Computed values

amorphous HfO2 with 6.7 F per nm², surface Hf atom (bonded to 3 O and 3 F, and to F of the adsorbate; 2.7 Å below the adsorbate-free surface's top heavy atom) beside intact adsorbed XeF2, coverage 0.84 per nm²; PBEsol ΔSCF on r2SCAN+rVV10 geometries (remark: its lab check passed, but had no case like this; one small patch, and a learned potential made the glass; the surface is metastable, as it has a lower form; at best metastable, as a reacted form is lower; less sure for a transition metal in a compound); Hf 4f7/2 BE shift from the substrate signal: 0.79 eV